Computed values

| compound | symmetry | system | method | remark | ionization potential [eV] | expt. |
|---|---|---|---|---|---|---|
| ordered In0.8Ga0.2P (100) | Imm2, #44 | 6.1 Å thick layer | PBE | - | 5.10 | - |
| AlBN2 (11-20) | R3m, #160 | 7.2 Å thick layer | HSE06@PBE | - | 5.76 | - |
| GaAl2Sb3 (11-20) | P3m1, #156 | 10.9 Å thick layer | PBEsol | - | 4.74 | - |
| HfO2 | - | (001) surface slab, t ≈ 8 Å, outermost O atoms replaced with Se | PBE | - | 5.73 | - |
| 3C-SiC | F-43m | (110) surface, 4.6 Å film, hydrogen-capped | PBE | - | 5.25 | - |
| Zr2TiSe6 | C2/m, #12 | 2D sheet, number of layers: 2 | r²SCAN+D3(BJ) | - | 5.73 | - |
| GeAsSe | Pnna, #52 | 2D sheet, number of layers: 2 | revPBE+D3(BJ) | - | 5.48 | - |
| WSSe | - | neutral selenium vacancy (V(Se)) in a sheet, supercell of 36 atoms at an in-plane biaxial strain of -1% | LDA | doubtful | 5.38 | - |
| orthorhombic BaCl2 | Pnma | (001) surface, 4.7 Å film | LAK | - | 8.24 | - |
| TiGeO4 | Cmmm | (010) surface, 6.5 Å film | PBE | - | 7.83 | - |
| orthorhombic ZnGeN2 (100) | Pna21, #33 | 13.6 Å thick layer | revPBE+D3(BJ) | - | 5.34 | - |
| 6H-CdI2 | P-3m1, #164 | 2D sheet, number of layers: 4 | HSE06 | - | 6.92 | - |
| ordered TaAs0.5P0.5 (010) | Imm2, #44 | 3.4 Å thick layer | PW91 | - | 4.82 | - |
| Ga6TeSe2S3 | - | sheet | PBE | doubtful | 6.11 | - |
| ordered Mg0.5Cd0.5Se (110) | Pmn21, #31 | 7.6 Å thick layer | PBEsol+D3(BJ) | - | 5.53 | - |
| GeTiO3 | - | 2D sheet | SCAN | - | 6.02 | - |
| NaBeAs (11-20) | P63/mmc, #194 | 5.7 Å thick layer | PBE | - | 4.38 | - |
| FeB-type TiSi | Pnma | (100) surface, 6.5 Å film | r2SCAN | - | 2.96 | - |
| Sn2GeSeTe2 | P3m1 | (11-20) surface, 8.7 Å film | PBE | - | 4.72 | - |
| GeSb2S2Te2 | R3m, #160 | 2D sheet, number of layers: 2 | r2SCAN | doubtful | 6.31 | - |
| NaLaOSe | R3m | (11-20) surface, 12.0 Å film | PBE+D3 | - | 3.77 | - |
| ZnSnO3 (001) | C2/m, #12 | 18.0 Å thick layer | optB88-vdW | - | 7.71 | - |
| corundum-type Ga2O3 (0001) | - | 9.1 Å thick layer | PBE | - | 6.85 | - |
| KO3Cl phase II | R3m | (11-20) surface, 11.4 Å film | HSE06@PBE | - | 7.51 | - |
| cassiterite (SnO2) | - | (001) face, 4.9 Å thick layer | optB86b-vdW | - | 6.40 | SnO2 (P42/mnm): ionisation energy = 7.9 eV (valence band maximum relative to vacuum) |
| ordered In0.5Ga0.5Se0.5Te0.5 | Cm, #8 | 2D sheet, 1 layer thick | HSE06@PBE | - | 5.87 | - |
| Ge5S2Te3 | Cm | (010) surface, 4.0 Å film | HSE06@PBE | - | 5.32 | - |
| gamma-InSe | R3m | sheet, 1 layer | MS2 | - | 6.20 | - |
| MgCdZnO3 (010) | Cm, #8 | 10.0 Å thick layer | HSE06@PBE | - | 7.09 | - |
| WTe2 | R3m, #160 | 2D sheet, number of layers: 3 | rVV10 | doubtful | 4.84 | - |
| ScTlS2 (11-20) | P63/mmc, #194 | 9.5 Å thick layer | LDA | - | 4.53 | - |
| Ga5As4Sb | Cm | (010) surface, 6.2 Å film | PBE | - | 4.93 | - |